First-principles data

| Crystal | Space group | Case | Method | Remark | Result |
|---|---|---|---|---|---|
| monoclinic HfO2 | - | (In_Hf + V_O) complex, on the O site with 3 Hf neighbours at a mean 2.08 Å, net spin 1 μB at charge +2 and 0 μB at charge +1 | hybrid DFT (HSE06) | from an extrapolated curve; such values missed their lab check | E_rel (q = +2, from the q = +1 geometry) 1.13 eV; S (q = +2, from the q = +1 geometry) 35 |
| monoclinic ZrO2 | - | Re_Zr, net spin 2 μB at charge -1 and 1 μB at charge -2, in a metastable form at charge -2 | HISS | one charge is never the lowest (negative U); a lower electronic state was found; such values missed their lab check | E_rel (q = -1, from the q = -2 geometry) 0.93 eV; S (q = -1, from the q = -2 geometry) 21; accepting-mode phonon energy ħΩ for charge state -1, along the -1/-2 configuration coordinate 36 meV; E_rel (q = -2, from the q = -1 geometry) 0.78 eV; S (q = -2, from the q = -1 geometry) 19; accepting-mode phonon energy ħΩ for charge state -2, along the -1/-2 configuration coordinate 33 meV |
| β-Si3N4 | P63/m | Se on N's site, on the N site with 3 Si neighbours at a mean 1.73 Å, net spin 0 μB at charge +1 and 1 μB at charge 0, in a metastable form at charge +1 | DFT (r2SCAN) | one charge is never the lowest (negative U); from an extrapolated curve; such values missed their lab check | E_rel (q = 0, from the q = +1 geometry) 2.15 eV |
| wurtzite GaN | P63mc | Hg on Ga's site, net spin 2 μB at charge +1 and 1 μB at charge 0 | DFT (r2SCAN) | one charge would lose its carrier to a band; from an extrapolated curve; such values missed their lab check | E_rel (q = +1, from the q = 0 geometry) 0.20 eV; S (q = +1, from the q = 0 geometry) 4.5 |
| α-quartz SiO2 | P3221 | interstitial Pt, net spin 1 μB at charge -1 and 0 μB at charge -2, in a metastable form at charge -1 | DD-r2SCAN | one charge is never the lowest (negative U); such values missed their lab check | E_rel (q = -1, from the q = -2 geometry) 1.01 eV; S (q = -1, from the q = -2 geometry) 40; accepting-mode phonon energy ħΩ for charge state -1, along the -1/-2 configuration coordinate 18 meV; E_rel (q = -2, from the q = -1 geometry) 1.09 eV; S (q = -2, from the q = -1 geometry) 44; accepting-mode phonon energy ħΩ for charge state -2, along the -1/-2 configuration coordinate 18 meV |
| diamond-cubic Ge | No. 227 | Au_Ge, net spin 0 μB at charge +1 and 1 μB at charge 0 | HISS | the spin is unsure; such values missed their lab check | E_rel (q = +1, from the q = 0 geometry) 0.07 eV; S (q = +1, from the q = 0 geometry) 5.9; accepting-mode phonon energy ħΩ for charge state +1, along the +1/0 configuration coordinate 11 meV; E_rel (q = 0, from the q = +1 geometry) 0.08 eV; S (q = 0, from the q = +1 geometry) 6.7; accepting-mode phonon energy ħΩ for charge state 0, along the +1/0 configuration coordinate 12 meV |
| diamond cubic Si | No. 227 | Ca_i, net spin 1 μB at charge +1 and 2 μB at charge 0 | HISS | the spin is unsure; depends on the cell's size; such values missed their lab check | E_rel (q = +1, from the q = 0 geometry) 0.02 eV; S (q = +1, from the q = 0 geometry) 0.61; accepting-mode phonon energy ħΩ for charge state +1, along the +1/0 configuration coordinate 30 meV; E_rel (q = 0, from the q = +1 geometry) 0.01 eV; S (q = 0, from the q = +1 geometry) 0.53; accepting-mode phonon energy ħΩ for charge state 0, along the +1/0 configuration coordinate 27 meV |
| monoclinic As2Se3 | P21/c | interstitial P | r2SCAN+rVV10 with HSE06 band edges | a lower state may be missing; a charge may not be stable; unreliable, as a larger cell changes the relaxation energy greatly | Franck-Condon shift d_FC for capture of an electron by a center of charge 0 0.34 eV |
| wurtzite AlN | No. 186 | Ge_Al, net spin 0 μB at charge +1 and 1 μB at charge 0 | HISS | one charge is never the lowest (negative U); such values missed their lab check | E_rel (q = +1, from the q = 0 geometry) 1.72 eV; S (q = +1, from the q = 0 geometry) 33; accepting-mode phonon energy ħΩ for charge state +1, along the +1/0 configuration coordinate 48 meV; accepting-mode phonon energy ħΩ for charge state 0, along the +1/0 configuration coordinate 45 meV; luminescence band width at 0 K for capture of a hole by the defect with charge 0 0.71 eV |
| A-type La2O3 | - | V_O, on the O site with 6 La neighbours at a mean 2.73 Å, net spin 0 μB at charge 0 and 1 μB at charge -1 | HISS | one charge is never the lowest (negative U); such values missed their lab check | E_rel (q = 0, from the q = -1 geometry) 1.05 eV; S (q = 0, from the q = -1 geometry) 30; accepting-mode phonon energy ħΩ for charge state 0, along the 0/-1 configuration coordinate 29 meV; accepting-mode phonon energy ħΩ for charge state -1, along the 0/-1 configuration coordinate 28 meV |
| InGaZnO4 | P2/m | Tc on Ga's site, with its cations ordered, net spin 3 μB at charge +1 and 4 μB at charge 0 | DFT (r2SCAN) | one charge would lose its carrier to a band; from an extrapolated curve; such values missed their lab check | E_rel (q = 0, from the q = +1 geometry) 1.03 eV; S (q = 0, from the q = +1 geometry) 31 |
| 4H-SiC | - | Mo_Si, on the quasi-cubic site of Si, net spin 2 μB at charge 0 and 3 μB at charge -1 | DD-r2SCAN | the spin is unsure; such values missed their lab check | E_rel (q = 0, from the q = -1 geometry) 0.34 eV; S (q = 0, from the q = -1 geometry) 5.0; accepting-mode phonon energy ħΩ for charge state 0, along the 0/-1 configuration coordinate 58 meV; E_rel (q = -1, from the q = 0 geometry) 0.28 eV; S (q = -1, from the q = 0 geometry) 4.5; accepting-mode phonon energy ħΩ for charge state -1, along the 0/-1 configuration coordinate 52 meV |